Computed values

## pristine AlN(10-10), C atom (bonded to 3 H and N; one of 4 alike) of intact adsorbed Hf(NEtMe)4, coverage 0.59 per nm²
r²SCAN ΔSCF on r²SCAN+rVV10 geometries results
remark: not checked against measurements; partly dissociated, with a bond stretched by over 18%; at best metastable, as a reacted form is lower
core-level C 1s binding-energy shift (relative to C bonded to 3 H and N in gaseous Hf(NEtMe)4, a mean over 4 such atoms): -0.49 eV
initial-state part of the C 1s shift (relative to C bonded to 3 H and N in gaseous Hf(NEtMe)4, a mean over 4 such atoms): 0.83 eV
final-state (screening) part of the C 1s shift (relative to C bonded to 3 H and N in gaseous Hf(NEtMe)4, a mean over 4 such atoms): -1.32 eV

## bare NiSi(010), in the setting Pnma, whose b is the shortest axis, C atom (bonded to N and 3 C) of intact adsorbed Ta(NtBu)(NEt2)3, coverage 0.44 per nm²
PBEsol ΔSCF on r²SCAN+rVV10 geometries results
remark: not checked against measurements; the thin slab distorts; the surface is metastable, as it has a lower form; the hole is probably overscreened in this small cell; a charge-transfer final state, so the main line may lie higher
core-level C 1s binding-energy shift (relative to C bonded to N and 3 C in gaseous Ta(NtBu)(NEt2)3, after adding the adsorbate-free surface's work function): 0.49 eV

## O-precovered Ru(0001) (0.25 ML, hcp sites, 2×2), C atom (bonded to 3 H and N; C-N 1.47 Å; one of 3 alike) of intact adsorbed Hf(NEtMe)4, coverage 0.57 per nm²
r²SCAN ΔSCF on r²SCAN+rVV10 geometries results
remark: not checked against measurements
core-level C 1s binding-energy shift (relative to C bonded to 3 H and N in gaseous Hf(NEtMe)4, a mean over 4 such atoms, after adding the adsorbate-free surface's work function): -0.45 eV
initial-state part of the C 1s shift (relative to C bonded to 3 H and N in gaseous Hf(NEtMe)4, a mean over 4 such atoms, after adding the adsorbate-free surface's work function): 1.46 eV
final-state (screening) part of the C 1s shift (relative to C bonded to 3 H and N in gaseous Hf(NEtMe)4, a mean over 4 such atoms, after adding the adsorbate-free surface's work function): -1.91 eV

## cubic diamond (C), Be<sub>C</sub>-O<sub>C</sub> associate, charge 0, atom: C with 3 C at 1.51 to 1.52 Å and 1 Be at 1.63 Å, 1.6 Å from the defect
r²SCAN ΔSCF results
remark: such values missed their lab check; one k-point can split like atoms by about 0.3 eV
core-level C 1s binding-energy shift (relative to the perfect crystal): -2.56 eV
initial-state part of the C 1s shift (relative to the perfect crystal): -2.69 eV
final-state (screening) part of the C 1s shift (relative to the perfect crystal): 0.13 eV

## SiO<sub>2</sub>(101) (α-cristobalite, single SiOH: 4.9 nm⁻²), C atom (in C2H5OSb; bonded to 3 H and C) of the adsorbed product of the step O-Sb(OEt)2* + H → O-Sb(OEt)* + EtOH (earlier: Sb(OEt)3 binds at O-H and loses OEt as EtOH), coverage 0.61 per nm²
HSE06 ΔSCF on r²SCAN+rVV10 geometries results
remark: not checked against measurements; the product may have lower forms; less sure, as electrons probably drifted into a level that the hole pulls down
core-level C 1s binding-energy shift (relative to C bonded to 3 H and C in gaseous Sb(OEt)3): -0.50 eV

## pristine Ir(111), C atom (in C4H10AlO; bonded to 3 H and Al) of the adsorbed product of the step AlMe2(OiPr) → AlMe(OiPr)* + Me*, coverage 0.98 per nm²
r²SCAN ΔSCF on r²SCAN+rVV10 geometries results
remark: not checked against measurements; the product may have lower forms
core-level C 1s binding-energy shift (relative to C bonded to 3 H and Al in gaseous AlMe2(OiPr), after adding the adsorbate-free surface's work function): -0.98 eV
initial-state part of the C 1s shift (relative to C bonded to 3 H and Al in gaseous AlMe2(OiPr), after adding the adsorbate-free surface's work function): 1.00 eV
final-state (screening) part of the C 1s shift (relative to C bonded to 3 H and Al in gaseous AlMe2(OiPr), after adding the adsorbate-free surface's work function): -1.98 eV

## amorphous InGaZnO<sub>4</sub> surface at a coverage of 6.9 OH per nm², C atom (bonded to 3 H and N; one of 10 alike) of intact adsorbed Ta(NMe2)5, coverage 0.86 per nm²
PBEsol ΔSCF on r²SCAN+rVV10 geometries results
remark: not checked against measurements; one small patch, and a learned potential made the glass; the surface is metastable, as it has a lower form; at best metastable, as a reacted form is lower
core-level C 1s binding-energy shift (relative to C bonded to 3 H and N in gaseous Ta(NMe2)5): -0.88 eV

## SiO<sub>2</sub>-covered 4H-SiC(11-20), C atom (bonded to 1 H at 1.09 Å and 3 Si at 1.86 to 1.90 Å; bonded to the added H; 2.2 Å into the 4H-SiC from the interface) at a Si vacancy with added 2 H (charge 0; 2.1 Å into the 4H-SiC from the interface) in a stack
r²SCAN ΔSCF on HSE06 geometries results
remark: atoms' shifts narrowly missed their lab check; one small model of the interface
core-level C 1s binding-energy shift (relative to the mean line inside the 4H-SiC without the defect): 0.09 eV

## bare, unpassivated (001) surface of the C54 polymorph of TiSi<sub>2</sub>, C atom (in C3H8N; bonded to 3 H and N) of reacted Ti(NEtMe)4 (split into C9H24N3Ti (on Si and Ti) and C3H8N (on Ti)), coverage 0.64 per nm²
PBEsol ΔSCF on r²SCAN+rVV10 geometries results
remark: not checked against measurements; the thin slab distorts; the surface is metastable, as it has a lower form; other products may be lower
core-level C 1s binding-energy shift (relative to C bonded to 3 H and N in gaseous Ti(NEtMe)4, a mean over 4 such atoms, after adding the adsorbate-free surface's work function): -1.62 eV

## pristine Cu(111), C atom (bonded to N and 3 C) of intact adsorbed tBuNHNH2, coverage 1.14 per nm²
RPBE ΔSCF on r²SCAN+rVV10 geometries results
remark: not checked against measurements; the hole is probably overscreened in this small cell
core-level C 1s binding-energy shift (relative to C bonded to N and 3 C in gaseous tBuNHNH2, after adding the adsorbate-free surface's work function): 0.34 eV

## beta-Si<sub>3</sub>N<sub>4</sub>, C<sub>Si</sub>-Ti<sub>Si</sub> associate, charge -2, atom: C with 3 N at 1.41 to 1.53 Å and 1 Ti at 2.19 Å, part of the defect
HSE06 ΔSCF on r²SCAN geometries results
remark: such values missed their lab check; the ground state's spin is unsure
core-level C 1s binding-energy shift (relative to C on Si's site at charge 0): -4.15 eV

## pristine RuAl(110), C atom (bonded to 3 H and C; one of 2 alike) of intact adsorbed iPrOH, coverage 1.00 per nm²
RPBE ΔSCF on r²SCAN+rVV10 geometries results
remark: not checked against measurements
core-level C 1s binding-energy shift (relative to C bonded to 3 H and C in gaseous iPrOH, a mean over 2 such atoms, after adding the adsorbate-free surface's work function): -1.24 eV

## bare zinc-blende ZnS(110), C atom (bonded to 3 H and C) of intact adsorbed EtSH, coverage 0.82 per nm²
PBEsol ΔSCF on r²SCAN+rVV10 geometries results
remark: not checked against measurements
core-level C 1s binding-energy shift (relative to C bonded to 3 H and C in gaseous EtSH): -0.38 eV

## amorphous HfO<sub>2</sub> surface at a coverage of 6.7 OH per nm², C atom (bonded to 2 H and 2 C; one of 2 alike) of intact adsorbed BuOH, coverage 0.84 per nm²
HSE06 ΔSCF on r²SCAN+rVV10 geometries results
remark: not checked against measurements; one small patch, and a learned potential made the glass
core-level C 1s binding-energy shift (relative to C bonded to 2 H and 2 C in gaseous BuOH, a mean over 2 such atoms): -0.80 eV

## clean amorphous Al<sub>2</sub>O<sub>3</sub> surface, C atom (bonded to 2 H, C and Zn, and to Al of the surface) of intact adsorbed ZnEt2, coverage 0.90 per nm²
PBEsol ΔSCF on r²SCAN+rVV10 geometries results
remark: not checked against measurements; one small patch, and a learned potential made the glass; at best metastable, as a reacted form is lower; a bond of the surface opens
core-level C 1s binding-energy shift (relative to C bonded to 2 H, C and Zn in gaseous ZnEt2): 0.23 eV

## Si(111) with a full monolayer of Cl, one bound to each top Si atom, C atom (in CH3; bonded to 3 H, and to Si of the surface) of reacted AlMe2(OiPr) (split into C4H10AlClO (with Cl from the slab, with no bond to the surface) and CH3 (on Si)), coverage 0.87 per nm²
HSE06 ΔSCF on r²SCAN+rVV10 geometries results
remark: not checked against measurements; other products may be lower
core-level C 1s binding-energy shift (relative to C bonded to 3 H and Al in gaseous AlMe2(OiPr)): -0.63 eV

## hydroxyl-covered hexagonal La<sub>2</sub>O<sub>3</sub>(0001) bearing 10.0 OH groups per square nanometer, C atom (bonded to H and 2 C) of intact adsorbed hexafluoroacetylacetone (enol), coverage 0.83 per nm²
r²SCAN ΔSCF on r²SCAN+rVV10 geometries results
remark: not checked against measurements; one of several forms of this termination; the surface is metastable, as it has a lower form; a bond of the surface opens; a little less sure, as it converged slowly
core-level C 1s binding-energy shift (relative to C bonded to H and 2 C in gaseous Hhfac): -3.97 eV
final-state (screening) part of the C 1s shift (relative to C bonded to H and 2 C in gaseous Hhfac): -1.36 eV

## O-terminated TiN(111) (1 ML of O on the sites of the next N layer, with H on one third of the O atoms), C atom (in C6H18HfN3; bonded to 3 H and N; one of 6 alike) of the adsorbed product of the step O-H* + Hf(NMe2)4 → O-Hf(NMe2)3* + HNMe2, coverage 1.08 per nm²
r²SCAN ΔSCF on r²SCAN+rVV10 geometries results
remark: not checked against measurements; an idealized termination; the product may have lower forms; the hole is probably overscreened in this small cell
core-level C 1s binding-energy shift (relative to C bonded to 3 H and N in gaseous Hf(NMe2)4, a mean over 8 such atoms, after adding the adsorbate-free surface's work function): -1.12 eV
final-state (screening) part of the C 1s shift (relative to C bonded to 3 H and N in gaseous Hf(NMe2)4, a mean over 8 such atoms, after adding the adsorbate-free surface's work function): -1.26 eV

## a-Si<sub>2</sub>N<sub>2</sub>O carrying 1.7 NH<sub>2</sub>, 3.4 OH and 3.4 NH groups per square nanometre, C atom (in C2HF3O2; bonded to 3 F and C) of reacted CF3COOH (inserted into a surface Si-N bond), coverage 0.85 per nm²
PBEsol ΔSCF on r²SCAN+rVV10 geometries results
remark: not checked against measurements; one small patch, and a learned potential made the glass; the surface is metastable, as it has a lower form; other products may be lower
core-level C 1s binding-energy shift (relative to C bonded to 3 F and C in gaseous CF3COOH): -1.87 eV

## bare (010) β-Ga<sub>2</sub>O<sub>3</sub>, C atom (in C2H6N; bonded to 3 H and N; one of 2 alike) of reacted SiMe2(NMe2)2 (split into C4H12NSi (on Ga and O) and C2H6N (on Ga)), coverage 0.73 per nm²
PBEsol ΔSCF on r²SCAN+rVV10 geometries results
remark: not checked against measurements; the surface is metastable, as it has a lower form; other products may be lower
core-level C 1s binding-energy shift (relative to C bonded to 3 H and N in gaseous SiMe2(NMe2)2): 0.21 eV

## bare Al(111), C atom (in C5H5; bonded to H and 2 C, and to Al of the surface) of the adsorbed product of the step CoCp2 → Co(C5H5)* + C5H5*, coverage 0.91 per nm²
RPBE ΔSCF on r²SCAN+rVV10 geometries results
remark: not checked against measurements; the product may have lower forms
core-level C 1s binding-energy shift (relative to C bonded to 4 H in gaseous CH4, after adding the adsorbate-free surface's work function): -2.66 eV

## 4H-SiC, Sc<sub>Si</sub>-V<sub>C</sub> associate, 4H polytype, charge -1, on the C site with 4 Si at 1.88 to 1.90 Å and the Si site with 4 C at 1.88 to 1.89 Å, atom: C with 3 Si at 1.82 to 1.84 Å and 1 Sc at 2.15 Å, 2.1 Å from the defect
PBEsol ΔSCF on r²SCAN geometries results
remark: such values missed their lab check; the ground state's spin is unsure
core-level C 1s binding-energy shift (relative to the same site in the perfect crystal): -1.28 eV
core-level C 1s binding-energy shift (relative to the mean over C's sites in the perfect crystal): -1.31 eV

## pristine InP(110), C atom (bonded to H, N and C; one of 2 alike) of intact adsorbed pyridine, coverage 0.68 per nm²
HSE06 ΔSCF on r²SCAN+rVV10 geometries results
remark: not checked against measurements; less sure, as electrons probably drifted into a level that the hole pulls down
core-level C 1s binding-energy shift (relative to C bonded to H, N and C in gaseous pyridine): -0.20 eV

## pristine Rh(111), C atom (bonded to 3 H, and to 3 Rh of the surface) of intact adsorbed CH3, coverage 1.01 per nm²
r²SCAN ΔSCF on r²SCAN+rVV10 geometries results
remark: not checked against measurements
core-level C 1s binding-energy shift (relative to C bonded to 4 H in gaseous CH4, after adding the adsorbate-free surface's work function): -1.69 eV
initial-state part of the C 1s shift (relative to C bonded to 4 H in gaseous CH4, after adding the adsorbate-free surface's work function): 2.59 eV
final-state (screening) part of the C 1s shift (relative to C bonded to 4 H in gaseous CH4, after adding the adsorbate-free surface's work function): -4.28 eV